Simulation summary

bare TiN(100), reaction [C4H11O3Si]* + Mo(CO)6 → [C4H11O3Si]Mo(CO)5* + CO at a full inhibitor layer of butyltrihydroxysilane (bound by Si(nBu)(OH)3 → SiC4H11O3* + ½ H2; 5.6 per nm²), less one molecule per cell,, 1.78 nm² cell by r2SCAN+rVV10 (remark: not checked against measurements; a higher saddle may lie on the way; a structure isn't fully relaxed; from a constrained structure, not a true saddle; its electronic state is in doubt) -> activation barrier (from the adsorbed state) 2.82 eV